{"formula": "CHCCHC* dissociation into CCHC* and CH* on Ir(111)", "xc": "harmonic transition-state theory on RPBE//rev-vdW-DF2", "remark": "a much lower path may exist", "log10 of the forward rate constant in s⁻¹ (200 °C)": -0.2, "log10 of the forward rate constant in s⁻¹ (300 °C)": 2.1, "log10 of the forward rate constant in s⁻¹ (400 °C)": 3.7, "log10 of the backward rate constant in s⁻¹ (300 °C, per site at unit coverages)": 1.3}
{"formula": "Ti–ligand bond breaking in Ti(N(CH₃)₂)(NH₃)* to produce Ti(NH₃)* + N(CH₃)₂* on the N/Ti-terminated TiN(100) slab", "xc": "RPBE//rev-vdW-DF2", "remark": "only an estimate, as no saddle converged; the top lies below the separated reactants or products", "activation barrier from the adsorbed reactant [eV]": 0.99}
{"formula": "bare Cu(111)", "case": "F atom (bonded to Ge) of intact adsorbed GeF4, coverage 1.14 per nm²", "xc": "r2SCAN ΔSCF on r2SCAN+rVV10 geometries", "remark": "not checked against measurements; at best metastable, as a reacted form is lower", "core-level F 1s binding-energy shift (relative to F bonded to Ge in gaseous GeF4, after adding the adsorbate-free surface's work function) [eV]": -5.02, "initial-state part of the F 1s shift (relative to F bonded to Ge in gaseous GeF4, after adding the adsorbate-free surface's work function) [eV]": -2.34, "final-state (screening) part of the F 1s shift (relative to F bonded to Ge in gaseous GeF4, after adding the adsorbate-free surface's work function) [eV]": -2.68}
{"formula": "adsorbate-free Si(001)-(2x1)", "case": "band of the Si-Si stretch of SiH3 bonded to Si (one mode per cell) at the reacting site after the step Si2H6(g) → Si2H5* + H* (at the two atoms of one dimer (bare Si and bare C)), 2.4 nm² cell", "xc": "DFT-PBEsol", "remark": "not checked against measurements; the product may have lower forms; rough, from few k-points", "infrared intensity (per cell, summed over both in-plane directions) [km/mol]": 35}
{"formula": "loss of one F atom from adsorbed Al(C₂H₅)₃F to the Al/Rh-terminated RhAl(110) surface, leaving Al(C₂H₅)₃* and F*", "xc": "harmonic transition-state theory on rev-vdW-DF2", "remark": "this method missed its lab check on barriers; a bond is so stretched that an adsorbate may be little more than its pieces", "log10 of the forward rate constant in s⁻¹ (200 °C)": 7.7, "log10 of the forward rate constant in s⁻¹ (300 °C)": 8.6, "log10 of the forward rate constant in s⁻¹ (400 °C)": 9.2}
{"formula": "gaseous Pd(OAc)⁺", "case": "singlet, cation of: (acetato)palladium", "xc": "B2GP-PLYP-D3(BJ)//ωB97X-D3(BJ)", "electronic energy of the triplet relative to the singlet [eV]": 0.54}
{"formula": "near-interface Si dangling bond with two O and one Si back-bonds at SiO₂ on Si(001) (model 2)", "case": "0.9 Å into the amorphous SiO2 from interface 1, total charge 0, reaction: Si-H → bare Si + H in a nearby bond", "xc": "RPBE + transition-state theory with a kT/h prefactor", "remark": "one path at one site in one model; more than one step, with one saddle converged; the same calculation in HSE06 missed its lab check", "log10 of the zero-point-corrected forward rate per second (at 125 °C)": -22.7, "log10 of the zero-point-corrected forward rate per second (at 400 °C)": -7.9, "log10 of the zero-point-corrected reverse rate per second (at 125 °C)": 9.1, "log10 of the zero-point-corrected reverse rate per second (at 400 °C)": 10.9}
{"formula": "gaseous PtI⁺", "case": "triplet, cation of: platinum monoiodide", "xc": "ωB97X-D3(BJ)", "remark": "the ion may have a lower form", "Pt-I distance [Å]": 2.437}
{"formula": "MoO₂I(ads) → MoO₂(ads) + I(ads) on the Mo(110) surface", "xc": "r2SCAN+rVV10//rev-vdW-DF2", "remark": "the same calculation in rev-vdW-DF2 missed its lab check; a bond is so stretched that an adsorbate may be little more than its pieces", "activation barrier from the adsorbed reactant [eV]": 0.12}
{"formula": "gas-phase reaction TeH(NCO) → TeH + NCO", "xc": "ωB97M-V//PBE0-D3(BJ)", "remark": "not checked against measurements; spin-orbit coupling is treated only roughly", "bond dissociation enthalpy at 298 K [kJ/mol]": 231.7, "Gibbs energy of reaction at 298 K and 1 bar [kJ/mol]": 193, "Gibbs energy of reaction at 500 K and 1 bar [kJ/mol]": 165, "Gibbs energy of reaction at 700 K and 1 bar [kJ/mol]": 138}
{"formula": "the aqueous conversion of [VO(C2H5NO2)(OH)2(H2O)2]⁺ (octahedral, singlet, ligand bound by 1 carboxyl O, protonated at amine N) to [VO2(C2H5NO2)(H2O)2]⁺ (trigonal bipyramidal, singlet, ligand bound by 1 carboxyl O, protonated at amine N)", "case": "balanced by liquid water; ligand, in any protonation state: glycinate", "xc": "ωB97M-V/SMD//B3LYP-D4 with 12 explicit outer waters and a learned potential's vibrations", "remark": "not checked against measurements; unsure by about 10 kJ/mol", "standard Gibbs energy change at 25 °C [kJ/mol]": 14.0}
{"formula": "cubic Al", "sg": "Fm3̄m, cubic", "case": "freestanding (100) thin film (t = 1.2 nm), 6 atomic layers", "xc": "RPBE on rescaled r2SCAN geometries", "density of states at the Fermi level [states/(eV atom)]": 0.425}
{"formula": "an adatom of In on free-standing monolayer 2H-MoSe2", "xc": "r2SCAN+rVV10", "remark": "not checked against measurements", "binding energy of the free neutral atom to the sheet (positive if bound) [eV]": 1.28}
{"formula": "gas-phase electron-impact dissociative ionization InFCl + e⁻ → Cl⁺ + InF + 2e⁻", "xc": "CCSD(T)//ωB97X-D3(BJ)", "remark": "not checked against measurements", "thermochemical threshold energy at 0 K [eV]": 14.53}
{"formula": "gaseous TeMe(NH2)", "xc": "PBE0-D3(BJ)", "dipole moment [D]": 0.33, "HOMO energy [eV]": -5.85, "calculated HOMO-LUMO gap [eV]": 4.91, "zero-point energy [kJ/mol]": 163.9, "standard entropy at 298 K [J/(mol K)]": 313, "harmonic wavenumber of the strongest infrared band [cm-1]": 745}
{"formula": "AlF₂(ads) → AlF(ads) + F(ads) on the Rh(211) surface", "xc": "harmonic transition-state theory on r2SCAN+rVV10//rev-vdW-DF2", "remark": "the same calculation in rev-vdW-DF2 missed its lab check on barriers; the slab's lower magnetic state isn't used", "log10 of the forward rate constant in s⁻¹ (200 °C)": 4.5, "log10 of the forward rate constant in s⁻¹ (300 °C)": 5.9, "log10 of the forward rate constant in s⁻¹ (400 °C)": 6.9, "log10 of the backward rate constant in s⁻¹ (300 °C, per site at unit coverages)": 8.4}